First-principles data

Al3Np(BO3)4 (C2, no. 5); hybrid DFT (HSE06); calculated energy band gap: 3.88 eV
radium iron oxide (Ra3Fe2O8) (R-3m, no. 166); r²SCAN+U; mean Fe spin moment together with the spin it induces in its surroundings: 3 μB